stepped Si(001)-(2×1) with nonrebonded SB steps, H-terminated except at the reaction site, reaction SiH2CH3* + H* → SiH2* + CH4(g) (elimination from an adsorbed fragment; the group's CH3 leaves with the other site's H) at two neighbouring atoms of a step's edge (Si-SiH2CH3 and Si-H), surface cell area 4.73 nm²
functional: transition-state theory on RPBE//r²SCAN+rVV10
remark: not checked against measurements
log10 of the rate constant of crossing the barrier in s⁻¹ (400 °C): -8.4
log10 of the rate constant of crossing the barrier in s⁻¹ (600 °C): -3.6
log10 of the rate constant of crossing the barrier in s⁻¹ (800 °C): -0.5
log10 of the rate constant of crossing the barrier in s⁻¹ (1000 °C): 1.6

a-InGaZnO4 obtained at a quenching rate of 3 K ps⁻¹, H atom (neighbours Zn at 1.74 Å (which has 4 O), In at 1.85 Å (4 O); nearest O at 2.42 and 2.50 Å) at an O vacancy holding one H (charge -1; as H on metal; the missing O was bonded to 2 Ga and 1 Zn; nearest metals Zn at 1.4 Å, Ga at 1.4 Å, Ga at 2.0 Å, Zn at 3.4 Å and Zn at 3.7 Å)
functional: HSE06 on r²SCAN geometries
remark: such values missed their lab check, which had only other elements; a learned potential made the glass; it may ionize in a larger cell; metals trap two of the electrons, and in HSE06 such forms are almost never as stable as charge +1; the sign means little, as η is near 1
quadrupole coupling C_Q of ²H: 0.040 MHz
field-gradient asymmetry η: 0.92

gas-phase dissociative ionization e⁻ + BMe2(SMe) → BMe2⁺ + SMe + 2 e⁻
functional: CCSD(T)//ωB97X-D3(BJ)
remark: not checked against measurements
thermochemical threshold energy at 0 K: 10.65 eV

short-circuited Au(001)/BaTiO3(001)/Au(001) capacitor with a tetragonal P4mm film, 17 cation planes thick, ending in BaO, fcc Au strained to fit the film, abrupt single-domain model
functional: HSE06 band edges on the r²SCAN+rVV10 line-up
remark: this method missed its lab check
electron barrier (interface that the polarization points away from): 1.79 eV
electron barrier (interface that the polarization points toward): 1.30 eV
hole barrier (interface that the polarization points away from): 1.53 eV
hole barrier (interface that the polarization points toward): 2.02 eV

reaction SiOH* → OH* + Si* on Si-terminated tetragonal MoSi2(112)
functional: rev-vdW-DF2
remark: this method missed its lab check; the surface itself rearranges
activation barrier from the adsorbed reactant: 0.61 eV

Ru(0001)-(2×2) with 0.25 ML of O in hcp sites, C atom (bonded to 3 H and N; one of 10 alike) of intact adsorbed Ta(NMe2)5, at a coverage of 0.99/nm²
functional: r²SCAN ΔSCF on r²SCAN+rVV10 geometries
remark: its lab check passed, but had no case like this; the hole is probably overscreened in this small cell
core-level C 1s binding energy (from the Fermi level, calibrated to one measured line): 285.61 eV

an O vacancy holding one H in amorphous In-Ga-Zn oxide (In:Ga:Zn = 1:3:2), mean over sites, Fermi level at the conduction band minimum, against ½O2 and ½H2
functional: HSE06 (relaxed in HSE06)
remark: a learned potential made the glass; not checked against measurements
formation energy (charge +1): 3.82 eV

bare Ir(111), Cl atom (bonded to 3 Ir of the surface) of reacted HCl (split into Cl (on Ir) and H (on Ir)), coverage 0.98 per nm²
functional: r²SCAN ΔSCF on r²SCAN+rVV10 geometries
remark: other products may be lower
core-level Cl 2p3/2 binding energy (from the Fermi level, calibrated to one measured line): 198.80 eV

Mo5Si3 in I4/mcm, off-center C on Mo's site, Mo(16k)
functional: r2SCAN
relaxation volume (192-site supercell): -0.9 Å³
distance from the defect atom to the nearest Mo atom: 2.05 Å
displacement of the C defect atom from the center of its site: 1.20 Å
Bader charge of the C defect atom: -1.35 e

SiClCH3 adsorbed at the Si-terminated (011) face of MnP-structured RhSi, with axes b < a < c
functional: RPBE//rev-vdW-DF2
remark: the same calculation in rev-vdW-DF2 missed its lab check; some starts fell apart, so it may be short-lived
formation energy (against CH4(g), SiH4(g), HCl(g) and H2(g)): -0.92 eV

adsorbed Sn atom on suspended monolayer SnS with the puckered, black-phosphorus-like structure
functional: rev-vdW-DF2
remark: an unsure charge correction; such values missed their lab check
transition level above valence band (-1/-2): 1.61 eV
transition level below conduction band (-1/-2): -0.11 eV
transition level relative to the vacuum level (-1/-2): -3.18 eV

the gas-phase dissociative electron attachment e⁻ + RuI3 → RuI2 + I⁻
functional: ωB97M-V//ωB97X-D3(BJ)
remark: not checked against measurements
thermochemical threshold energy at 0 K: -1.57 eV

a free-standing (110) film of 4 cation layers cut from rutile (P42/mnm) TiO2, 2×1 cell, with 2 HCl taken up on each face per 38 Å² cell
functional: r²SCAN on r²SCAN+rVV10 geometries
remark: not checked against measurements; sensitive to the arrangement of H
magnitude of the difference between its faces' vacuum levels: 0.02 eV

chlorinated monoclinic HfO2(-111), with 9.2 Cl per nm², reaction Hf(CH3CN)2* + 4 Cl* → Hf vacancy + HfCl4(CH3CN)2(g) at a top Hf atom (originally bonded to 4 O and 3 Cl), 1.31 nm² cell
functional: HSE06-D3(BJ)//r²SCAN+rVV10
remark: not checked against measurements; a state may be metastable; includes the strain of a crowded layer; may include a rearrangement of the surface
desorption energy of the etch product: 2.23 eV

the gas-phase dissociative electron attachment e⁻ + MoCl3(NH2) → MoCl3⁻ + NH2
functional: B2GP-PLYP-D3(BJ)//ωB97X-D3(BJ)
remark: not checked against measurements
thermochemical threshold energy at 0 K: 0.75 eV

intermediate in the aqueous cleavage of the Si-Si bond of Si(SiH3)(PH2)(OH)-SiH3 (a cluster model of silicon with phosphorus) by HF2⁻, 3 further explicit waters, etchant at 1 mol/L, associative path; at this point: adduct
functional: B3LYP-D4/C-PCM
Si-Si distance (bond to the leaving group): 2.358 Å
Si-F distance (new bond): 1.818 Å
angle between the new bond and the bond to the leaving group: 86 degrees